DFT results

- Ba1 Fe2 S3 (space group Cmcm, #63): DFT-r2SCAN net moment 0.0 μB per atom
- CoFe3O6 (space group P-1): r2SCAN+U net moment 0.1 μB per atom
- Na2S (space group Amm2): DFT-r2SCAN net moment 0.0 μB per atom
- Ca3 Mg3 Sb4 (space group R3m, #160): DFT-r2SCAN net moment 0.0 μB per atom
- high-temperature monoclinic chromium triiodide: r2SCAN+rVV10 (remark: the magnetic order is undecided) net moment 0.8 μB per atom [expt.: CrI3 (hexagonal): saturation moment per atom = 0.775 μB]
- Li2 S4 Si1 Zn1 (space group Pc, #7): DFT-r2SCAN net moment 0.0 μB per atom
- Al3 Fe1 Ho3 Si2 (space group P-62m, #189): DFT-PBE (remark: 4f moments left out) net moment 0.0 μB per atom
- Co1 Ge1 Li1 (space group P4/nmm, #129): DFT-r2SCAN net moment 0.0 μB per atom
- Br6 K2 Mo1 (space group I4/m, #87): r2SCAN+U net moment 0.0 μB per atom
- Ir1 Li4 O6 Zn1 (space group C2/m, #12): DFT-r2SCAN net moment 0.0 μB per atom
- Cu1 Pd2 Sn1 (space group Pmma, #51): DFT-r2SCAN net moment 0.0 μB per atom
- NaSCN (sodium thiocyanate) (space group R3m, #160): DFT-r2SCAN net moment 0.0 μB per atom